TcCo3P2 [Pmn21] / r2SCAN+rVV10 / largest atomic moment 1.59 μB / magnetisation 0.67 T / size of the spin polarisation at Fermi level 36 % / lead of parallel spins over the best other order 7 meV per magnetic atom